HSE06 gives Cs5F4Cl (space group C2/m) (remark: without LO-TO splitting) a highest zone-center phonon of 189 cm⁻¹.
HSE06 gives rhombohedral bismuth iron oxide (space group No. 161) (biaxially strained by +2% in the (10-10) plane) (remark: without LO-TO splitting) a highest zone-center phonon of 672 cm⁻¹. Experimentally, unstrained BiFeO3 (R3c) has a highest zone-centre phonon of 598.84 cm⁻¹ (E mode, highest Raman-active mode).